First-principles data

crystal; symmetry; method; result
Ba2NF; No. 164; r2SCAN+rVV10; "mass density 5.87 g/cc; cohesive energy 4.56 eV/atom"
LaPtN; No. 123; r2SCAN; "mass density 10.55 g/cc; cohesive energy 5.86 eV/atom; D(E_F) 0.46 per eV per atom"